Be₈FePd₇ (space group I4₁32) was studied in DFT (r2SCAN), where its formation energy from the elements equals -0.49 eV/atom.